Computed values

With HSE06, we obtain for Bi<sub>2</sub>Ag<sub>3</sub>RbCs<sub>2</sub> [R-3m, No. 166] a calculated smallest direct band-gap energy E<sub>g</sub>,dir of 1.96 eV, a calculated E<sub>g</sub> (with SOC) of 1.37 eV and a calculated minimum direct band gap with spin-orbit coupling of 1.67 eV.
Calculations on InHg<sub>6</sub>Na [Cmmm, No. 65] with r2SCAN yield a Hg 5d PDOS per atom integrated over occupied states of 10, a centroid of the occupied Hg 5d PDOS (E<sub>F</sub> = 0) of -7.25 eV, an In 5s PDOS per atom integrated over occupied states of 1.9, a centroid of the occupied In 5s PDOS (E<sub>F</sub> = 0) of -4.70 eV, an In 5p PDOS per atom integrated over occupied states of 2.4 and a centroid of the occupied In 5p PDOS (E<sub>F</sub> = 0) of -3.35 eV.
Calculations on AgNi<sub>4</sub>Mg<sub>5</sub> [P4/mmm, No. 123] with r2SCAN yield a ħω_p of 5.00 eV, a √⟨v_F²⟩ of 6.49 ×10⁵ m/s, a ρ·λ of 13.7 ×10⁻¹⁶ Ω m², a smallest principal plasma frequency of 4.38 eV, a Drude plasma energy (maximum over directions) of 5.28 eV and a ρλ along the most favorable axis of 11.9 ×10⁻¹⁶ Ω m².
With r2SCAN, we obtain for LiLa2Al3 [R-3m] an unscreened Drude plasma frequency ħω_p of 4.13 eV, a smallest eigenvalue of the unscreened plasma frequency tensor of 2.91 eV, a lowest volume plasmon energy E<sub>p</sub> of 12.35 eV, a plasmonic quality factor −ε<sub>1</sub>/ε<sub>2</sub> at 633 nm of 0.14, a percentage of solar radiation absorbed by an opaque slab of 36 % and a daylight transmission at 10 nm thickness of 17 %.
With HSE06, we obtain for PrMoO4 [C2/c] (remark: 4f levels left out) a calculated energy gap of 1.4 eV.
With r2SCAN, we obtain for Ga<sub>2</sub>ZnFe<sub>5</sub> [I4/mmm, No. 139] a ħω_p of 4.70 eV, a √⟨v_F²⟩ of 4.90 ×10⁵ m/s, a ρ·λ of 12.9 ×10⁻¹⁶ Ω m², a smallest principal plasma frequency of 4.69 eV, a Drude plasma energy (maximum over directions) of 4.70 eV and a ρλ along the most favorable axis of 12.1 ×10⁻¹⁶ Ω m².
With r2SCAN, we obtain for SnCa<sub>4</sub>S<sub>5</sub> [I4, No. 79] an elastic constant C<sub>16</sub> of -12.7 GPa.
With r2SCAN+rVV10, we obtain for C<sub>30</sub>H<sub>26</sub>MnN<sub>4</sub>O<sub>4</sub>S<sub>2</sub> [P-1, No. 2] a minimum N–H interatomic distance of 1.03 Å, a minimum H–C interatomic distance of 1.08 Å, a minimum N–C interatomic distance of 1.18 Å, a minimum C–O interatomic distance of 1.29 Å, a distance between nearest carbon atoms of 1.37 Å and a minimum C–S interatomic distance of 1.62 Å.